Calculated properties

Q: What does r2SCAN+rVV10 give for monoclinic (P21/c) ZrO2 where La and Ge occupy 6.25% and 3.12% of the cation sites and compensating vacancies occupy 1.56% of the O sites (fully relaxed, single Zr29La2GeO63 SQS) (remark: not checked against measurements)?
A: The mean optical permittivity is 4.80.

Q: What does r2SCAN+rVV10 give for HfO2:Ti (3.12 cat%) in the monoclinic P21/c phase (fully relaxed, single Hf31TiO64 SQS) (remark: not checked against measurements)?
A: The mean optical permittivity is 4.65.

Task: estimate the LDA result for Tb-doped monoclinic ZrO2 (P21/c) with Tb on 6.25% of cation sites and charge-compensating vacancies on 1.56% of O sites (fully relaxed, single Zr30Tb2O63 SQS) (remark: not checked against measurements).
Answer: mean optical permittivity 5.20

Q: What does LDA give for Hf0.5Zr0.5O2:Ce (9.38 cat%) in the monoclinic P21/c phase (fully relaxed, single Zr15Hf14Ce3O64 SQS) (remark: not checked against measurements)?
A: The mean optical permittivity is 5.36.

Task: estimate the HSE06 result for polar Pca2₁ ZrO2 with cation-site fractions of 3.12% Zn and 3.12% W (fully relaxed, single Zr30ZnWO64 SQS) (remark: not checked against measurements).
Answer: mean optical permittivity 4.71

Task: estimate the r2SCAN+rVV10 result for silicon-doped tetragonal Hf0.5Zr0.5O2 (P42/nmc) with 6.25% of cation sites taken by Si and 1.56% of O sites empty without charge compensation (fully relaxed, single Hf15Zr15Si2O63 SQS) (remark: not checked against measurements; the tetragonal cell is distorted, and is tetragonal only on average; the cell is held, and may deform if free).
Answer: mean optical permittivity 4.99

Q: What does PBEsol give for tetragonal (P42/nmc) HfO2 with Ba on 3.12% of the cation sites and compensating vacancies on 1.56% of the O sites (clamped to the polar phase's (111) plane at +3% biaxial strain, in its own lowest orientation, one quasi-random Hf31BaO63 cell) (remark: not checked against measurements; the tetragonal cell is distorted, and is tetragonal only on average)?
A: The mean optical permittivity is 5.02.

Q: What does r2SCAN give for tetragonal (P42/nmc) ZrO2 with Mg on 3.12% of the cation sites and Ta on 6.25% of the cation sites (stress-free, one quasi-random Zr29Ta2MgO64 cell) (remark: not checked against measurements)?
A: The mean optical permittivity is 5.05.

Task: estimate the HSE06 result for scandium and chlorine co-doped monoclinic ZrO2 (P21/c) with cation-site and anion-site dopant fractions of 3.12% and 1.56% respectively (fully relaxed, single Zr31ScO63Cl SQS) (remark: not checked against measurements).
Answer: mean optical permittivity 4.55

Task: estimate the LDA result for tetragonal (P42/nmc) Hf0.5Zr0.5O2 with B on 12.5% of the cation sites and compensating vacancies on 3.12% of the O sites (stress-free, one quasi-random Hf14Zr14B4O62 cell) (remark: not checked against measurements; the tetragonal cell is distorted, and is tetragonal only on average; the cell is held, and may deform if free).
Answer: mean optical permittivity 5.11

Task: estimate the LDA result for polar orthorhombic ZrO2 (space group 29) with a cation-site Si fraction of 3.12% (fully relaxed, single Zr31SiO64 SQS) (remark: not checked against measurements).
Answer: mean optical permittivity 5.45

Task: estimate the r2SCAN+rVV10 result for Ba-doped tetragonal (P42/nmc) ZrO2 with Ba on 3.12% of cation sites and compensating vacancies on 1.56% of O sites (coherent with the (001) plane of the polar phase at -2% biaxial strain, in its own most stable orientation, one SQS supercell (Zr31BaO63)) (remark: not checked against measurements).
Answer: mean optical permittivity 5.06

Q: What does HSE06 give for Lu/Nb co-doped tetragonal ZrO2 (P42/nmc) with 6.25% Lu and 6.25% Nb on the cation sites (fully relaxed, single Zr28Lu2Nb2O64 SQS) (remark: not checked against measurements)?
A: The mean optical permittivity is 4.73.

Task: estimate the r2SCAN result for tetragonal (P42/nmc) ZrO2 with Sr on 6.25% of the cation sites and compensating vacancies on 3.12% of the O sites (clamped to the polar phase's (111) plane at 0% biaxial strain, in its own lowest orientation, one quasi-random Zr30Sr2O62 cell) (remark: not checked against measurements).
Answer: mean optical permittivity 4.95

Q: What does HSE06 give for tetragonal-phase Hf0.5Zr0.5O2 with space group P42/nmc (fully relaxed, single Hf16Zr16O64 SQS) (remark: not checked against measurements)?
A: The mean optical permittivity is 4.60.

Task: estimate the r2SCAN result for La/Ta co-doped tetragonal Hf0.5Zr0.5O2 (P42/nmc) with 6.25% La and 6.25% Ta on the cation sites (fully relaxed, single Hf14Zr14La2Ta2O64 SQS) (remark: not checked against measurements).
Answer: mean optical permittivity 4.91